Simulation summary

| crystal | case | method | result |
|---|---|---|---|
| HT-clinoenstatite MgSiO3 | N incorporated on the O sublattice (3-fold site), 8.33% N | DFT (LDA) | net spin magnetic moment per cell 1 μB; highest spin moment of any atom 0.818 μB |
| hcp Ti | neutral interstitial Ti, 36-atom cell | DFT-r2SCAN | N(E) within ~0.4 eV of EF 1.073 states/eV per atom |